## alpha-Al2O3, defect pair of an O monovacancy and a H interstitial defect, charge 0, spin 1/2, about C1 symmetry, nucleus: Al with 5 O at 1.87 to 2.02 Å, with the most spin
HSE results
remark: this charge is never the stable one
quadrupole coupling eQVzz/h of ²⁷Al: -5.35 MHz
field-gradient asymmetry η: 0.85
net spin on the atom (in its Voronoi cell): 0.272 electrons
net s spin on the atom (in its PAW sphere): 0.086 electrons
net p spin on the atom (in its PAW sphere): 0.071 electrons
net d spin on the atom (in its PAW sphere): 0.014 electrons